Simulation summary

Formula & Space group & Case & Functional & Remark & Result & experimental value \\
\hline
amorphous In-Ga-O with In:Ga = 1:2 & - & In atom (bonded to 5 O at 2.01 to 2.56 Å), quenched sample no. 5, free of defects & HSE06 on r²SCAN geometries & such values missed their lab check, which had only other elements; a learned potential made the glass & quadrupole coupling C_Q of ¹¹⁵In 406 MHz & - \\
hydrogen transfer to the surface (AlH(CH₃)₂* → Al(CH₃)₂* + H*) on Al-terminated Al₃Ta(110) with an initial Al adatom density of 17.2 nm⁻² & - & slab area 1.4 × 10⁻¹⁴ cm² per cell & rev-vdW-DF2 & - & Al-H distance in the transition state (breaking bond) 2.58 Å; magnitude of the transition state's imaginary frequency (rigid slab) 130 cm-1; net Bader charge on the adsorbate in the transition state -0.59 e; zero-point correction to the forward barrier -0.05 eV & - \\
wurtzite GaN & No. 186 & fluorine at the nitrogen position paired with indium at the gallium position, charge +1, spin 1/2, about Cs symmetry, nucleus: Ga with 4 N at 1.93 to 1.95 Å, 3.26 Å from the atom with the most spin, mean of 2 alike & PBEsol on HSE06 geometries & this charge is never the stable one & net spin on the atom (in its Voronoi cell) 0.006 electrons & - \\
inverse spinel SnZn₂O₄ & No. 91 & titanium at the zinc position, substitutional site 4a, coordination number 6 with O ligands, mean bond length at the site 2.13 Å & DD-RSH-CAM & this method missed its lab check on levels & emission width at 300 K (hole capture at charge +1) 0.73 eV & - \\
a bilayer of H-MoSeTe (Te-Mo-Se from the bottom) on H-MoSeTe (Se-Mo-Te from the bottom) sliding from AbA BcB to AbA CaC stacking & - & sites lettered from the bottom, anions in capitals & rev-vdW-DF2 & not checked against measurements & lattice constant (fixed at the lone layer's) 3.409 Å; change in the electrostatic potential step (vacuum above minus below) 66.1 mV; switchable 2D polarization (half the magnitude of the change in the vertical dipole per area) 0.293 pC/m; 2D elastic constant C11 of one layer 101.2 N/m; 2D elastic constant C12 of one layer 21.3 N/m & - \\
inward diffusion of O at the Si-terminated (021) face of the C49 phase of TiSi₂ & - & axes a < c < b, 1.2 O atoms/nm², from its most stable site up to 2.37 Å deep to that 2.37 to 4.73 Å deep & BEEF-vdW + harmonic transition-state theory on rescaled rev-vdW-DF2 geometries and vibrations & not checked against measurements; the real surface would probably be partly covered by its own adatoms; metastable, as a structure with a displaced host atom lies lower & log10 of the rate constant in s⁻¹ (200 °C) 1.5; log10 of the rate constant in s⁻¹ (300 °C) 3.5; log10 of the rate constant in s⁻¹ (400 °C) 4.9 & - \\
amorphous In-Ga-Zn oxide (In:Ga:Zn = 3:2:1) & - & O atom (bonded to 3 In and 1 Ga; 3.96 Å from the defect) at interstitial H (charge +1; as a hydroxyl; nearest metals Zn at 2.3 Å, Ga at 2.4 Å, In at 2.6 Å, Ga at 3.0 Å and In at 3.0 Å) & r2SCAN meta-GGA & such values missed their lab check; a learned potential made the glass & quadrupole coupling C_Q of ¹⁷O 2.63 MHz; field-gradient asymmetry η 0.30 & - \\
4H-SiC & P63mc & S on C's site next to Ti on Si's site, 4H polytype, charge 0, spin 1, on the quasi-cubic site of C and the quasi-cubic site of Si, about C3v symmetry, nucleus: C with 4 Si at 1.86 to 1.89 Å, 5.31 Å from the atom with the most spin, mean of 3 alike & HSE06 hybrid DFT & - & isotropic ¹³C hyperfine coupling a 3.75 MHz; axial ¹³C hyperfine coupling b (A∥ = a + 2b) 0.39 MHz; net spin on the atom (in its Voronoi cell) 0.008 electrons; net s spin on the atom (in its PAW sphere) 0.001 electrons; net p spin on the atom (in its PAW sphere) 0.003 electrons & - \\
amorphous phase of Zn₂SiO₄ & - & reaction Si-O + H2 → Si-H + H-O of one molecule with one Si-O bond, at a representative 1.61 Å Si–O bond, with the attacked Si coordinated by 4 O, and the leaving O by 1 Si and 2 Zn at 118° and 148° to that bond & r²SCAN+rVV10 & barely checked against measurements; a learned potential made the glass; other bonds change too; probably about 0.2 eV too low, to judge by coupled cluster on molecules; the search is unsure in glasses with a metal; reducing the cations instead may be far more favourable; the highest of 2 saddles; the attacked bond doesn't fully break; a higher saddle may lie on the way & transition-state energy (relative to the free gas and the empty glass) 1.85 eV; activation barrier (from the molecule's lowest state beside the bond) 1.97 eV & - \\
In-Ga-Zn oxide (amorphous, 2:3:1 metal atomic ratio) & - & Zn atom (bonded to 5 O; 2.75 Å from the defect) at interstitial H (charge +1; as a hydroxyl; nearest metals Ga at 2.6 Å, Ga at 2.6 Å, In at 2.7 Å, Zn at 2.8 Å and Ga at 2.8 Å) & r2SCAN meta-GGA & such values missed their lab check; a learned potential made the glass; includes a lasting rearrangement of the glass & quadrupole coupling C_Q of ⁶⁷Zn -15.3 MHz; field-gradient asymmetry η 0.49 & - \\
reaction Ru(EtCp)(dmpd)* + O* → Ru(dmpd)* + cyclo[C(CH2CH3)CHCH(O)CHCH]* on Ru(10-11) & - & dmpd: 2,4-dimethylpentadienyl & optB88-vdW//rev-vdW-DF2 & the same calculation in rev-vdW-DF2 missed its lab check; only an estimate, as no saddle converged & activation barrier from the separately adsorbed reactants 1.35 eV & - \\
CoO (100) surface, no adsorbates & - & reaction Co(acnac)2* + 2 H* (on O) → Co vacancy holding 2 H + Co(acnac)2(g) (acnac = 4-iminopent-2-en-2-olate) at a top Co atom (originally bonded to 5 O), periodic surface cell, 1.42 nm² in area & RPBE//r²SCAN+rVV10 & not checked against measurements; a structure isn't fully relaxed; another spin state is close in energy & desorption energy of the etch product -1.14 eV & - \\
zinc-blende ZnS & F-43m & Cr on Zn's site, net spin 4 μB at charge 0 and 5 μB at charge -1 & HISS & this method missed its lab check & transition level above valence band (0/-1) 3.08 eV; transition level below conduction band (0/-1) 0.84 eV & ZnS (phase not stated): defect level above the valence band 2.78 eV (for Cr, single acceptor (0/-), optical value) \\
clean Ta(110) surface & - & Ru atom (in C14H17Ru; bonded to 7 C, and to 3 Ta of the surface) of reacted Ru(EtCp)2 (split into C14H17Ru (on Ta) and H (on Ta)), adsorbate coverage of 0.81 per nm² & RPBE ΔSCF on r²SCAN+rVV10 geometries & not checked against measurements; other products may be lower; less sure for a transition metal in a compound & core-level Ru 3d5/2 binding-energy shift (relative to Ru bonded to 10 C in gaseous Ru(EtCp)2, after adding the adsorbate-free surface's work function) -1.05 eV & - \\
c-BN & - & beryllium at the boron position paired with a nitrogen vacancy, charge 0, atom: N with 3 B at 1.52 to 1.54 Å and 1 Be at 1.63 Å, 1.6 Å from the defect & PBEsol ΔSCF on r²SCAN geometries & such values missed their lab check & core-level N 1s binding-energy shift (relative to the perfect crystal) -0.94 eV & - \\
amorphous In-Ga-Zn oxide (In:Ga:Zn = 1:4:1) & - & O atom (bonded to 3 Ga; 2.59 Å from the defect) at interstitial H (charge -1; as a hydroxyl; nearest metals Ga at 2.4 Å, In at 2.7 Å, Ga at 3.0 Å, Ga at 3.3 Å and Ga at 3.4 Å) & LAK on r²SCAN geometries & such values missed their lab check; a learned potential made the glass; metals trap two of the electrons, and in HSE06 such forms are almost never as stable as charge +1; includes a lasting rearrangement of the glass & quadrupole coupling C_Q of ¹⁷O 5.82 MHz & - \\
hydroxylated m-HfO₂(1̄11) with 2.3 terminal and 2.3 bridging OH groups per nm² & - & band of the wag of CH2 bonded to two C (one mode per cell) at the reacting site after the step O-H* + Si(nPr)Cl3 → O-Si(nPr)Cl2* + HCl, computational cell 1.3 nm² in area & DFT (PBEsol) & not checked against measurements; the product may have lower forms; rough, from few k-points & infrared intensity (per cell, summed over both in-plane directions) 0.8 km/mol & - \\
the reaction SiHCl3* → SiHCl2* + Cl* on Co/Si-terminated CoSi(100) precovered with 2.6 acac per nm² & - & 1.56 nm² cell, acac: acetylacetonate & optB88-vdW//rev-vdW-DF2 & not checked against measurements & reaction energy (each species adsorbed separately) -0.82 eV & - \\
amorphous In-Ga-O with In:Ga = 1:5 & - & O atom (bonded to 3 Ga at 1.87 to 2.00 Å), quenched sample no. 3, free of defects & HSE06 on r²SCAN geometries & such values missed their lab check; a learned potential made the glass & quadrupole coupling C_Q of ¹⁷O 5.29 MHz & - \\
amorphous Ga-Zn-O with Ga:Zn = 1:5 & - & Zn atom (bonded to 4 O; 3.82 Å from the defect) at an O vacancy holding two H (charge 0; as two H on metals; the missing O was bonded to 1 Ga and 3 Zn; nearest metals Ga at 1.8 Å, Zn at 2.0 Å, Zn at 2.7 Å, Zn at 2.8 Å and Zn at 3.1 Å) & LAK on r²SCAN geometries & such values missed their lab check; a learned potential made the glass & quadrupole coupling C_Q of ⁶⁷Zn 25.2 MHz & - \\
gaseous PEt3 & - & name: triethylphosphine & G0W0@ωB97X-D3(BJ)//ωB97X-D3(BJ) & - & binding energy of occupied level 7 (counted from the highest, with levels of like energy grouped) 14.9 eV; binding energy of occupied level 8 (counted from the highest, with levels of like energy grouped) 15.4 eV; binding energy of occupied level 9 (counted from the highest, with levels of like energy grouped) 17.3 eV & - \\
In diffusion along the Σ11 (113)[1-10] symmetric tilt grain boundary in fcc Rh & - & - & r2SCAN meta-GGA & this method missed its lab check & activation energy including any defect formation (along [1-10]) 2.45 eV; activation energy including any defect formation (along [33-2]) 3.17 eV; activation energy in the easiest direction minus the bulk's -0.98 eV; activation energy in the easiest direction minus the bulk's, plus the segregation energy -1.33 eV & - \\
rhombohedral zinc indium gallium oxide ZnInGaO₄ & No. 160 & beryllium at the gallium position, ordered cell, q = +1, no phonon-electron scattering, n_def = 1e20 cm⁻³, isotropic average & PBEsol (partly with r²SCAN force constants) + T-matrix and Boltzmann transport & the same calculation in r2SCAN missed its lab check on dopants that give free carriers; the defect's scattering is probably a little low; the real, disordered material conducts heat much less well & lattice thermal conductivity at 300 K (free paths limited by boundaries to 20 nm) 4.45 W/(m K); lattice thermal conductivity at 300 K (free paths limited by boundaries to 100 nm) 7.17 W/(m K); lattice thermal conductivity at 300 K (free paths limited by boundaries to 1000 nm) 11.8 W/(m K) & - \\
P_Si at the (111) twin boundary of MnP-type NiSi & - & solute coverage of one atom per 1.14 nm² & RPBE & not checked against measurements; the cut leaves faces that lie above the crystal's plain ones & Rice-Wang change in the work of separation per solute atom (negative if embrittling) (solute at its most stable site on either fracture surface) -0.41 eV & - \\